compound  system  functional  Hirshfeld charge of the first reactant fragment [e]  summed atomic spin populations Σρ_spin of the reactant 1 fragment
pre-reaction complex of the gas-phase protolysis ReCl5 + N2H4 → Re(NH2NH)Cl4 + HCl  triplet  ωB97X-V  -0.28  1.99